Calculated properties

compound & case & theory & remark & result \\
\hline
oxygen vacancy in 1:1:2 amorphous In-Ga-Zn oxide (In:Ga:Zn cation ratio) & mean over samples & HSE & a learned potential made the glass; not checked against measurements & long-range migration barrier from the deepest site (charge +2) 1.32 eV \\
H_i in a-In-Ga-Zn-O (In:Ga:Zn = 2:3:1) & model 2 (174 atoms/cell) & HSE & a learned potential made the glass; the activation energy is too high, to judge by measurements & long-range migration barrier from the deepest site (charge +1) 1.51 eV \\
H interstitial in an amorphous In-Ga mixed oxide (In:Ga = 1:5 by moles of metal) & model 2 (180 atoms/cell) & r²SCAN & a learned potential made the glass; the activation energy is too high, to judge by measurements & long-range migration barrier from the deepest site (charge +1) 1.35 eV \\
an O vacancy in amorphous In-Ga-Zn oxide (In:Ga:Zn = 2:1:3) & 162-atom sample no. 4 & HSE06 (relaxed in HSE06) & a learned potential made the glass; not checked against measurements; corrected for the glass's own relaxation & long-range migration barrier from the deepest site (charge +2) 1.69 eV \\
O vacancy in low-density a-InGaZnO$_4$ (density 5.53 g/cm³) & model 6 (168 atoms/cell) & HISS & a learned potential made the glass; not checked against measurements & long-range migration barrier from the deepest site (charge +2) 1.74 eV \\
oxygen vacancy in 3:2:1 amorphous In-Ga-Zn oxide (In:Ga:Zn cation ratio) & model 5 (174 atoms/cell) & HISS & a learned potential made the glass; not checked against measurements & long-range migration barrier from the deepest site (charge +2) 1.31 eV \\
V_O in a-In-Zn-O (In:Zn = 1:3) & mean over samples & HSE06 (relaxed in HSE06) & a learned potential made the glass; not checked against measurements & long-range migration barrier from the deepest site (charge +2) 1.35 eV \\
H_i in a-In-Ga-Zn-O (In:Ga:Zn = 1:1:4) & mean over samples & HSE & a learned potential made the glass; the activation energy is too high, to judge by measurements & long-range migration barrier from the deepest site (charge +1) 1.28 eV \\